amorphous HfO2 with 6.7×10¹⁴ OH/cm², reaction O-H* + LaCp3 → O-La(C5H5)2* + CpH (LaCp3 = tris(cyclopentadienyl)lanthanum) at a full inhibitor layer of (dimethylamino)trimethylsilane (bound by SiMe3(NMe2) + H* → SiC3H9* + C2H7N; 2.5 per nm²), less one molecule per cell,, 1.19 nm² cell, gas at 10 Pa
functional: transition-state theory on ωB97M-V//r2SCAN+rVV10
remark: not checked against measurements; one patch of a glass that a learned potential made; with estimated vibrations
log10 of the net rate per site in s⁻¹ at 150 °C, for this reaction in the absence of competing ones: -1.7
log10 of the net rate per site in s⁻¹ at 250 °C, for this reaction in the absence of competing ones: -0.2
log10 of the net rate per site in s⁻¹ at 350 °C, for this reaction in the absence of competing ones: -0.6